DFT results

r2SCANh predicts that BaZn(CO₃)₂ (space group P2₁/m, No. 11) has a computed energy gap of 5.49 eV. HSEsol predicts that Li₂CaSiO₄ (space group I-42m, No. 121) has a computed min. direct gap of 7.78 eV, a mass density of 3.04 g/cm3 and an E_hull (compound itself excluded from the hull) of -17 meV per atom. PBE gives Eu₂O₂Br (space group I4/mmm, No. 139) a magnetic moment per atom of 2.60 μB/atom. PBEsol+DMFT at 600 K with a fixed double counting, paramagnetic gives Cr₃GeN (space group Cmcm, No. 63) (double counting: fixed, kelvin: 600) an E_g (DMFT, paramagnetic) of 0.0 eV, a max. long-lived local moment m_z (DMFT, PM phase) of 2.3 Bohr magnetons and a max. local √⟨m_z²⟩ (DMFT) of 2.92 Bohr magnetons. r2SCAN+rVV10 predicts that Na₂AuBi (space group Cmme, No. 67) has a mass density of 6.93 g/cm3, an E_hull (compound itself excluded from the hull) of 38 meV per atom and a cohesive energy of the solid of 2.53 eV atom⁻¹. PBEsol predicts that TlLaF6 (space group C2) has a mean atomic volume of 12.9 A^3/atom. r2SCAN+U gives Li₃Co₅O₈ (space group P2/m, No. 10) a formation energy per atom of -1.51 eV atom⁻¹. r2SCAN gives Rb2LiAlF6 (space group R-3m) a mass density of 3.93 g/cm3, an E_hull (compound itself excluded from the hull) of -23 meV per atom and a cohesive energy of the solid of 4.66 eV atom⁻¹. r2SCAN+rVV10 predicts that Mg(OH)2·H2O (space group P21) has a mass density of 2.17 g/cm3, an E_hull (compound itself excluded from the hull) of 31 meV per atom and a cohesive energy of the solid of 4.02 eV atom⁻¹. PBE predicts that LuB₃O₆ (space group Cc, No. 9) has a mean atomic volume of 8.4 A^3/atom. r2SCAN predicts that Lu₇U₂N₁₀ (space group R-3m, No. 166) has a mass density of 11.84 g/cm3, an E_hull (compound itself excluded from the hull) of 91 meV per atom, a cohesive energy of the solid of 6.56 eV atom⁻¹ and a DOS at the Fermi level of 0.25 per eV per atom. r2SCAN predicts that VMo2N3 (space group P63mc) has a modulus of elasticity in shear of 252 GPa and an E-modulus of 615 GPa.